First-principles data

Al(CH3CH(CH2)CH3)2(Me-amd) adsorbed on Al-terminated θ-CuAl2(001), Me-amd: N,N'-dimethylacetamidinate; detailed balance with unit sticking on optB88-vdW//rev-vdW-DF2 (remark: the same calculation in rev-vdW-DF2 missed its lab check on binding energies); desorption rate constant at 200 °C, log10(k/s⁻¹) -0.3
CH3CH(CH3)NH2/Ni2Al3(10-11) (Al-terminated); detailed balance with unit sticking on RPBE//rev-vdW-DF2 (remark: the same calculation in rev-vdW-DF2 missed its lab check on binding energies); desorption rate constant at 200 °C, log10(k/s⁻¹) 10.4; desorption rate constant at 300 °C, log10(k/s⁻¹) 11.5; desorption rate constant at 400 °C, log10(k/s⁻¹) 12.2
NH3/Ir(100); detailed balance with unit sticking on rev-vdW-DF2 (remark: this method missed its lab check on binding energies); desorption rate constant at 200 °C, log10(k/s⁻¹) 1.6; desorption rate constant at 300 °C, log10(k/s⁻¹) 4.0; desorption rate constant at 400 °C, log10(k/s⁻¹) 5.6
AlH2Cp adsorbed on Al/Cu-terminated η2-CuAl(001) (axes b < c < a); detailed balance with unit sticking on optB88-vdW//rev-vdW-DF2 (remark: the same calculation in rev-vdW-DF2 missed its lab check on binding energies); desorption rate constant at 200 °C, log10(k/s⁻¹) -4.9; desorption rate constant at 300 °C, log10(k/s⁻¹) -1.0; desorption rate constant at 400 °C, log10(k/s⁻¹) 1.7